DFT-PBEsol run on MgMnTe2 (P3m1), neutral Mg vacancy (site 1 of 3), 36-atom cell finished: total magnetization of the cell = 43 Bohr magnetons, largest atomic spin magnetic moment = 4.242 Bohr magnetons